{"compound": "monoclinic FePdSbO₅", "space_group": "#10", "method": "r²SCAN+U+rVV10", "D_calc [g/cm³]": 6.64, "decomposition energy (negative if stable) [meV atom⁻¹]": 22, "electronic DOS g(E_F) [per eV per atom]": 0.05}
{"compound": "monoclinic indium titanium fluoride (In₂TiF₆)", "space_group": "#12", "method": "r²SCAN+U", "formation energy from the elements [eV atom⁻¹]": -2.86}
{"compound": "rhombohedral Bi₂PoTe₂", "space_group": "#166", "method": "r²SCAN+rVV10", "K_0 [GPa]": 31}
{"compound": "Zr3Ti2Mn3", "space_group": "C2", "method": "r2SCAN", "D_calc [g/cm³]": 6.04, "decomposition energy (negative if stable) [meV atom⁻¹]": 16, "E_coh [eV atom⁻¹]": 4.60, "electronic DOS g(E_F) [per eV per atom]": 1.05}